We ran HSE06 + one-dimensional multiphonon theory on Re on Sn's site in rutile SnO2 (P42/mnm) (net spin 2 μB at charge +1 and 3 μB at charge 0) (remark: other routes probably dominate; depends on where the coupling is taken; such values missed their lab check badly, and real capture can be far faster) and found that its electron capture cross section by direct multiphonon emission at 300 K for the defect in charge state +1 is 4.8e-19 cm², its electron capture cross section by direct multiphonon emission at 150 K for the defect in charge state +1 is 6.2e-19 cm², its electron capture cross section by direct multiphonon emission at 450 K for the defect in charge state +1 is 4.8e-19 cm², its electron capture coefficient Cn at 300 K by direct multiphonon capture, initial charge state +1 is 1.2e-11 cm³/s and its Eσ for electron capture near 300 K, initial charge state q = +1 is 0.00 eV.
We ran PBEsol ΔSCF on r2SCAN+rVV10 geometries on a Cl atom (bonded to Ir of the surface; one of 3 alike) of reacted SnCl4 (split into ClSn (on Ir) and 3 × Cl (on Ir)) on Ir(111) with a quarter monolayer of O adsorbed at fcc hollows in a (2×2) pattern (0.98 nm⁻² coverage) (remark: its lab check passed, but had no case like this; other products may be lower) and found that its binding energy of the Cl 2p3/2 photoemission line (zero at the Fermi level, calibrated using one measured line) is 197.46 eV.
When the etch step (*O)2SiF2 + HF(g) + HF(g) → (*O)SiF3 + *OH + HF(g) (HF breaking the Si-O back bond, with a second HF as the proton's relay; once the site has reacted with 1 HF) on a-SiO2 surface at a coverage of 4.1 F nm⁻² (fourfold-coordinated Si, initially 1.56/1.57 Å from its F neighbors and 1.60/1.60 Å from its O neighbors, 1.60 Å bond dissociates, 1.45 nm² simulation cell) is calculated with RPBE//r2SCAN+rVV10 (remark: not checked against measurements; one patch of a glass that a learned potential made; one site of one small amorphous model; the surface is metastable, as it has a lower form), the co-adsorption energy of the two reactant molecules (negative if bound) is 0.00 eV, the ΔE_rxn with reactants and products at infinite separation is -0.24 eV, the relative energy of the adsorbed product state (separated reactants = 0) is -0.49 eV and the energy required to desorb the volatile reaction product is 0.25 eV.
We ran r2SCAN+rVV10 on B2H6 on hydroxylated wurtzite-phase ZnO(0001) carrying 5.6 μ-OH groups per nm² (not dissociated, surface concentration 0.92E14 cm-2) (remark: the slab has an unscreened polarization field; at best metastable, as a reacted form is lower in r2SCAN+rVV10) and found that its sum of the net atomic Bader charges over the adsorbate is -0.04 e and its adsorption-induced vacuum level shift is 0.11 eV.
We ran HSE06 (relaxed in HSE06) on a single F-for-O substitution in an amorphous oxide with cation composition In:Ga:Zn = 2:2:1 (at the position of a host O atom formerly bound to In (2.05 Å), In (2.13 Å) and In (2.16 Å)) (remark: a learned potential made the glass; not checked against measurements; one site in one model; includes a lasting rearrangement of the glass) and found that its (+/-) defect level below the bottom of the conduction band is -0.21 eV.
We ran r2SCAN+rVV10 on the etch step (*Ge)2(*GeCl)GeCl + Br(g) → (*Ge)2GeBrCl + *GeCl• (Br• breaking the Ge-Ge dimer bond) on mono-Cl-terminated Ge(100)-(2×1) (one Cl bonded to each dimer atom) (periodic surface cell, 1.28 nm² in area) and found that its Ge-Br distance of the newly formed bond in the product is 2.35 Å.
We ran PBEsol on r2SCAN geometries on the recoil ejection of Ga from the surface of β-Ga2O3(010) (clean, reconstructed surface) (recoil of an Ga lying 0.29 Å below the topmost atom (4 Ga-O bonds to the surface) at 25° to the outward normal, random open azimuth, 1.37 nm² supercell at 0 K) (remark: not checked against measurements) and found that its single-point removal energy of neutral Ga with no geometry optimization is 11.76 eV.
When substitutional Nb on the Si site 0.5 Å below the Si/Ti-terminated C54-TiSi2(131) surface (cell edges a₀ < b₀ < c₀) is calculated with RPBE on rescaled rev-vdW-DF2 geometries (remark: the same calculation in rev-vdW-DF2 missed its lab check on pure metals), the ΔE_sub (Nb from Nb(s), Si to Si(s)) is 0.31 eV and the segregation energy relative to the equivalent site 4.6 Å below the surface (negative if this site is favored) is -1.11 eV.
We ran HSE06 ΔSCF on r2SCAN+rVV10 geometries on a Cl atom (in Cl2MoO2; bonded to Mo; one of 2 alike) of reacted MoO2Cl2 (split into Cl2MoO (on O) and O (on Si)) on OH-terminated Si(111) (one OH per surface Si atom) (0.87 nm⁻² coverage) (remark: not checked against measurements; an idealized termination; other products may be lower) and found that its ΔBE(Cl 2p3/2) vs. Cl bonded to Mo in MoO2Cl2(g) is -4.46 eV.
When the breaking of the Ge-O bond in a cluster model of SiGe, GeH2(SiH3)-OH, on reaction with HF in the aqueous phase (3 additional explicit water molecules, 1 M etchant, associative mechanism) is calculated with ωB97M-V/SMD//B3LYP-D4 (remark: this method missed its lab check; the change with temperature is unreliable), the lg(k/s⁻¹) per bond from Eyring theory at 80 °C and c(etchant) = 1 mol/L is 2.3.
When the gas-phase protolysis Ni(CH2CHCH2)Cp + (CH3)2NNH2 → Ni(CH3N(CH3)NH)Cp + CH3CHCH2 is calculated with r2SCAN-D4//ωB97X-D3(BJ) (remark: the same calculation in ωB97M-V missed its lab check on transition metals' reaction enthalpies), the ΔrH(298 K) is 24.7 kJ/mol.
When an ordered monolayer of the carboxylic acid C11H5F17O2 (R-COOH → RCOO* + ½ H2, R = 1H,1H,2H,2H-perfluorodecyl) on bare ZrN(100) (3.82 molecules per nm², 2 per cell) is calculated with rev-vdW-DF2 (remark: this kind of calculation missed its lab check; such tilts were far too large), the mean tilt angle θ of the tails relative to the surface normal is 14 °.
We ran HSE06 on r2SCAN geometries on an In atom (bonded to 5 O at 2.04 to 2.44 Å) in amorphous In-Ga-Zn oxide (In:Ga:Zn = 1:4:1) (defect-free, quenched sample 6) (remark: such values missed their lab check, which had only other elements; a learned potential made the glass) and found that its nuclear quadrupole interaction constant C_Q(¹¹⁵In) is -298 MHz.
When the gas-phase reaction InF3 + HBr → InBrF2 + HF is calculated with ωB97M-V//ωB97X-D3(BJ), the ΔrH(298 K) is -79.2 kJ/mol, the reaction Gibbs free energy (T = 100 °C, p = 1 bar) is -80.5 kJ/mol, the reaction Gibbs free energy (T = 200 °C, p = 1 bar) is -80.7 kJ/mol, the reaction Gibbs free energy (T = 300 °C, p = 1 bar) is -80.9 kJ/mol and the reaction Gibbs free energy (T = 400 °C, p = 1 bar) is -81.2 kJ/mol.
We ran HISS on an O vacancy with added F near the Al2O3/GaN(0001) interface (interface 1 between GaN (Ga face, (0001)) and amorphous Al2O3, 2.7 Å into the Al2O3) (remark: one site in one model; includes a wider rearrangement of the stack; a lower structure may be missing; not checked against measurements) and found that its passivation reaction energy relative to F2 molecules, with the Fermi level at GaN midgap (negative if exothermic) is -3.46 eV and its ΔE_pass for HF → 1/2 H2 passivation (exothermic < 0), EF at midgap of GaN is -0.42 eV.
We ran DD-RSH-CAM on substitutional Mn on the Sc site (Mn_Sc) in ordered Sc0.125Al0.875N (Cm, no. 8) (alloy with ordered site occupancies) (remark: the carriers may be the host's own; a charge may not be stable; this method missed its lab check) and found that its most positive stable charge state is 3 e.
We ran r2SCAN+rVV10 on a w-Al0.75Y0.25N(0001) capacitor (Ni(111) electrodes, shorted, V = 0) (8 cation monolayers, alloy ordered with zigzag chains of the minor cation, misfit taken up by straining the fcc Ni, atomically abrupt interfaces, no domain walls, numbering starts at the interface with negative polarization charge) (remark: not checked against measurements) and found that its out-of-plane polar off-centering of cations relative to anions in cation plane 1 is 0.57 Å, its out-of-plane polar off-centering of cations relative to anions in cation plane 2 is 0.58 Å, its out-of-plane polar off-centering of cations relative to anions in cation plane 3 is 0.58 Å, its out-of-plane polar off-centering of cations relative to anions in cation plane 4 is 0.58 Å, its out-of-plane polar off-centering of cations relative to anions in cation plane 5 is 0.58 Å and its out-of-plane polar off-centering of cations relative to anions in cation plane 6 is 0.59 Å.
When the aqueous cleavage of the Sn-O bond of SnF3-OSi(OH)3 (a cluster model of a silicate of Sn) by H3PO4 (3 further explicit waters, etchant at 1 mol/L, a path on which the metal first binds the new group) is calculated with PBE0-D3(BJ)/SMD//B3LYP-D4 (remark: this method missed its lab check; includes the metal's uptake of water; the metal may hold too few waters; forms with a further bridge, which can be much lower, were left out), the relative Gibbs energy of the pre-reactive complex (25 °C, separated reactants as zero) is -115.8 kJ/mol, the G(TS1) − G(separated reactants) for Sn–O formation at 25 °C is -55.2 kJ/mol, the free-energy difference at 25 °C (first intermediate, with the bond intact and a non-water entering group attached to the metal, minus separated reactants) is -128.2 kJ/mol, the Gibbs free energy change at 25 °C from the separated reactants to the second intermediate, with the bond intact and a new non-water ligand on the metal center is -104.7 kJ/mol, the ΔG‡ for Sn-O bond cleavage via TS3 measured from the separated reactants at 25 °C is -61.7 kJ/mol and the Gibbs free energy of the product complex relative to the separated reactants at 25 °C is -117.7 kJ/mol.
We ran RPBE ΔSCF on r2SCAN+rVV10 geometries on a Cl atom (in Cl5Si2; bonded to Si, and to Cu of the surface; Cl-Si 2.09 Å, Cl-surface Cu 2.60 Å) of reacted Si2Cl6 (split into Cl5Si2 (on Cu) and Cl (on Cu)) on uncovered (100) face of copper (0.99 nm⁻² coverage) (remark: its lab check passed, but had no case like this; other products may be lower) and found that its binding energy of the Cl 2p3/2 photoemission line (zero at the Fermi level, calibrated using one measured line) is 199.86 eV.
We ran DFT (r2SCAN) on an O atom (bonded to 2 In and 1 Zn; 3.43 Å from the defect) at an O vacancy (charge +2; the missing O was bonded to 4 Zn; nearest metals Zn at 2.5 Å, Zn at 2.6 Å, Zn at 2.6 Å, Zn at 2.9 Å and Zn at 3.0 Å) in amorphous In-Ga-Zn-O (In:Ga:Zn = 5:1:6) (remark: not checked against measurements; a learned potential made the glass; without the cell's charged background, about 0.2 eV higher per unit of positive charge; with the core hole its sign may differ) and found that its O 1s binding energy shift without final-state effects, relative to the O average in the defect-free film is -0.31 eV and its O 1s BE shift (initial state only, same atom, defective minus pristine) is 0.29 eV.
When a Ga atom (bonded to 4 O; 3.39 Å from the defect) at an O vacancy holding one H (charge -1; as H on metal; the missing O was bonded to 1 In and 2 Ga; nearest metals In at 1.8 Å, Ga at 2.0 Å, Ga at 2.2 Å, Ga at 3.3 Å and Ga at 3.5 Å) in a-InGaO (In:Ga = 1:5) is calculated with HSE06 on r2SCAN geometries (remark: such values missed their lab check; a learned potential made the glass; metals trap two of the electrons, and in HSE06 such forms are almost never as stable as charge +1), the C_Q(⁷¹Ga) is 22.7 MHz.
We ran DFT (r2SCAN) on an O atom (bonded to 4 Zn; 2.93 Å from the defect) at interstitial H (charge -1; as a hydroxyl; nearest metals Zn at 2.3 Å, Zn at 2.3 Å, Zn at 2.6 Å, In at 2.6 Å and In at 2.6 Å) in a-InZnO (In:Zn = 1:5) (remark: not checked against measurements; a learned potential made the glass; metals trap two of the electrons, and in HSE06 such forms are almost never as stable as charge +1; without the cell's charged background, about 0.2 eV higher per unit of positive charge; with the core hole its sign may differ) and found that its O 1s binding energy shift without final-state effects, relative to the O average in the defect-free film is -0.24 eV and its O 1s BE shift (initial state only, same atom, defective minus pristine) is -0.40 eV.
We ran r2SCAN on r2SCAN+rVV10 geometries on one CO molecule in glassy GeS2 (lowest-energy site in one cell, centered 2.98 Å from the nearest atom of the pristine glass, shortest contact C–Ge 2.40 Å) (remark: not checked against measurements; a learned potential made the glass) and found that its E_sol (vs. free gas, < 0 if bound) is -0.08 eV.
When a Si dangling bond (backed by two Si and one Ge, a model of the Pb1 centre) near the interface of Si0.5Ge0.5(001)/SiO2 interface with Si0.5Ge0.5 pseudomorphically strained to Si (1.0 Å into the Si0.5Ge0.5 from interface 1, total charge 0, reaction: Si• + HF → Si-F + H) is calculated with hybrid DFT (HSE06) (remark: one path at one site in one model; a route with other bond changes is lower; the released atom ends up bonded, not free; not checked against measurements), the forward reaction barrier is 1.85 eV and the activation energy of the reverse reaction is 1.57 eV.